Calculated properties

[DFT-HSE06] Ca2 Rh3 Ru1 Si4 in P-4m2, Rh-site Ir (site 2 of 3), 1 in every 12 substituted: substitution energy = 0.16 eV
[DFT-PBEsol] Cd3 Pb2 S8 Sn3 in Pmm2: computed band gap = 0.00 eV
[WC] Hf6 N8 Sc1 in Fm-3m, neutral B interstitial, relative to the pure elements, supercell of 60 atoms (remark: doubtful: it includes the strain energy of another functional's geometry): formation energy = 0.44 eV
[optB86b-vdW] MgRh2BiO6 in R3: density of states within about 0.4 eV of the Fermi level = 0.303 states/eV per atom
[DFT-PBEsol] La2MnPt3As4 in P-4m2, neutral As vacancy (site 2 of 3), 30-atom cell (remark: not the ground state): mean outward shift of the defect site's first shell of neighbours = 0.005 Å, largest shift of a host atom = 0.134 Å
[DFT (LDA)] MgZr3N in Pm-3m, Bi substituting for Zr, 1 in 24 (remark: doubtful: it includes the strain energy of another functional's geometry): substitution energy = 2.99 eV
[PBEsol+SOC] Fe1 Ir1 Rh1 Sc1 in F-43m, (1 1 0) surface plane, t_film = 4.4 Å: computed band gap = 0.00 eV
[WC] Ti2TaMn3 in P4/mmm, (110) surface, 6.3 Å film (remark: doubtful): density of states within about 0.2 eV of the Fermi level = 1.091 states/eV per atom, spin polarisation near the Fermi level = -43.61 %, largest spin moment on one atom = 2.393 μB
[r²SCAN+rVV10] Ge4 Ni3 Pt1 in Pm, Ni-site Cu (site 2 of 3), dopant: Cu, 16.7%: density of states within about 0.4 eV of the Fermi level = 0.316 states/eV per atom
[rVV10] S3 Se5 Sn3 V1 in Pm, two-dimensional structure, 1 ML: cleavage energy = 0.36 J/m²
[DFT-HSE06] Cl1 Cs1 H1 Rb1 in R3m, (11-20) surface plane, t_film = 9.1 Å: electron affinity = 0.73 eV
[MACE-MPA-0 (machine-learned potential)] Cs2 H2 Pd1 in I4/mmm: bulk modulus = 15 GPa
[optPBE-vdW] Fe1 Pd4 in I4/m, (1 1 0) surface plane, t_film = 12.9 Å (remark: doubtful: it includes the strain energy of another functional's geometry): surface energy = 1.77 J/m²
[PET-OMat-S (machine-learned potential)] Al3 Eu1 Mg1 in F222: bulk modulus = 51 GPa
[DFT-PBEsol] Ti3Ru3Ni2Al2 in Amm2, (010) surface, 8.3 Å film: work function = 4.61 eV
[DFT-PBEsol] ordered Zr₂.₅Ti₀.₅Ir in P-4m2: density of states within about 0.4 eV of the Fermi level = 1.194 states/eV per atom, highest zone-centre vibration of the computed cell = 273.7 cm⁻¹